First-principles data

[DFT (r2SCAN)] interface between Zr5Ge3 and silicon (111): interfacial energy per unit area (γ_int) = 0.301 J/m^2
[DFT (r2SCAN)] interface between ruthenium and InGaP2 (110): interfacial energy per unit area (γ_int) = 0.864 J/m^2
[DFT (r2SCAN)] interface between hafnium diboride and gallium antimonide (001): interfacial energy per unit area (γ_int) = 2.31 J/m^2
[DFT (r2SCAN)] interface between hafnium disilicide and aluminum phosphide (110): interfacial energy per unit area (γ_int) = 0.843 J/m^2